First-principles data

When a lone Ni adatom on stepped Ag(111) at the B step (triangular microfacet) is calculated with transition-state theory on RPBE with r2SCAN+rVV10's prefactor (remark: the same calculation in r2SCAN+rVV10 missed its lab check on barriers), the periphery-diffusion hopping rate per path along the foot of the step at 25 °C is 4.1e+07 s⁻¹, the periphery-diffusion hopping rate per path along the foot of the step at 100 °C is 3.7e+08 s⁻¹, the periphery-diffusion hopping rate per path along the foot of the step at 250 °C is 4.5e+09 s⁻¹ and the periphery-diffusion hopping rate per path along the foot of the step at 400 °C is 1.8e+10 s⁻¹.

We ran transition-state theory on PBEsol with r2SCAN+rVV10's prefactor on a single Sn adatom at a densely packed step edge of Au(100) (remark: the same calculation in r2SCAN+rVV10 missed its lab check on barriers) and found that its periphery-diffusion hopping rate per path along the foot of the step at 25 °C is 310000 s⁻¹, its periphery-diffusion hopping rate per path along the foot of the step at 100 °C is 7.5e+06 s⁻¹, its periphery-diffusion hopping rate per path along the foot of the step at 250 °C is 2.9e+08 s⁻¹ and its periphery-diffusion hopping rate per path along the foot of the step at 400 °C is 2.2e+09 s⁻¹.